Simulation summary

rhombohedral Ce$_{3}$Pt$_{2}$ (R$\bar{3}$, no. 148) | r²SCAN | D$_{calc}$: 10.11 g/cm³ | energy relative to competing phases: 0 meV atom⁻¹ | E$_{coh}$ per atom: 5.63 eV atom⁻¹ | DOS at E$_{F}$: 1.25 per eV per atom
BaPd5Ge3 (Cmcm) | r²SCAN | magnetization M: 0.00 Bohr magnetons per atom
K2TcBr6 (Fm-3m) | r2SCAN+rVV10 | bulk modulus: 19 GPa
orthorhombic CsAuO (Cmcm, no. 63) | r2SCAN+rVV10 | formation energy from the elements: -0.90 eV atom⁻¹
monoclinic KCrV$_{3}$O$_{5}$ (Pm, no. 6) | r2SCAN+U | formation energy from the elements: -2.09 eV atom⁻¹
monoclinic NaCrP$_{2}$S$_{6}$ (P2/c, no. 13) | GGA-PBE | D$_{calc}$: 2.20 g/cm³ | energy relative to competing phases: 9 meV atom⁻¹ | E$_{coh}$ per atom: 3.62 eV atom⁻¹
monoclinic Li$_{3}$B$_{5}$O$_{9}$ (C2, no. 5) | r²SCAN | formation energy from the elements: -2.51 eV atom⁻¹
orthorhombic perovskite LaMnO$_{3}$ | GGA-PBE | magnetization M: 0.80 Bohr magnetons per atom